Calculations on Te-substituted 4H-SiC (P63mc, dopant concentration 7.6×10²⁰ cm⁻³, 1.56% of Si positions) (r2SCAN cell dimensions of the dopant-free crystal, periodic neutral dopants, h site 4-fold coordinated by C, local point group 3m, spin-orbit effects excluded) with TASK on r²SCAN geometries (remark: not checked against measurements; another form is close in energy, and other methods may prefer it; other states lie between the host-like edges) yield a calculated doping-induced change in the separation of the host-like conduction and valence band edges of 0.017 eV. With r2SCAN meta-GGA, we obtain for SiGe (F-43m) at a substitutional Sb doping level of 8.7×10²⁰ cm⁻³ (Si-site dopant fraction x = 3.7%) (ordered alloy, periodic dopants in charge state q = 0, undoped lattice parameters from r2SCAN, w/o SOC) (remark: the same calculation in HSE06 missed its lab check) a calculated doping-induced change in the separation of the host-like conduction and valence band edges of -0.015 eV. With r2SCAN meta-GGA, we obtain for InAs (F-43m) with Ge on 1.56% of the In sites (2.8×10²⁰ cm⁻³) (periodic array of neutral dopants, at the undoped r2SCAN+rVV10 lattice, no spin-orbit coupling) (remark: the same calculation in HSE06 missed its lab check) a calculated doping-induced change in the separation of the host-like conduction and valence band edges of -0.076 eV. With TASK on r²SCAN geometries, we obtain for P63mc ZnO containing 2.6×10²¹ cm⁻³ of S_O substitutional defects (6.25% of O sites) (periodically doped with neutral impurities, r2SCAN cell parameters from before doping, excluding SOC) (remark: the same calculation in HSE06 missed its lab check) a calculated doping-induced change in the separation of the host-like conduction and valence band edges of -0.128 eV. With LAK on r²SCAN geometries, we obtain for Si3Ge in the P-4m2 structure with 2.08% substitution of Si by P (dopant density 7.5×10²⁰ cm⁻³) (ordered alloy, periodic array of neutral dopants, site beside 4 Si, at the undoped r2SCAN lattice, site symmetry -42m, no spin-orbit coupling) (remark: the same calculation in HSE06 missed its lab check; another form is close in energy, and other methods may prefer it) a calculated doping-induced change in the separation of the host-like conduction and valence band edges of 0.030 eV. With TASK on r²SCAN geometries, we obtain for 3C-SiC (F-43m) with B on 6.25% of the Si sites (3.0×10²¹ cm⁻³) (periodic array of neutral dopants, at the undoped r2SCAN lattice, no spin-orbit coupling) (remark: the same calculation in HSE06 missed its lab check) a calculated doping-induced change in the separation of the host-like conduction and valence band edges of -0.009 eV. Calculations on 3C-SiC (F-43m) with Al on 3.12% of the Si sites (1.5×10²¹ cm⁻³) (periodic array of neutral dopants, at the undoped r2SCAN lattice, no spin-orbit coupling) with r2SCAN meta-GGA (remark: the same calculation in HSE06 missed its lab check) yield a calculated doping-induced change in the separation of the host-like conduction and valence band edges of -0.014 eV. Calculations on GaAs (F-43m) at a substitutional Sn doping level of 3.4×10²⁰ cm⁻³ (Ga-site dopant fraction x = 1.56%) (periodically doped with neutral impurities, r2SCAN cell parameters from before doping, excluding SOC) with TASK on r²SCAN geometries (remark: the same calculation in HSE06 missed its lab check) yield a calculated doping-induced change in the separation of the host-like conduction and valence band edges of -0.049 eV.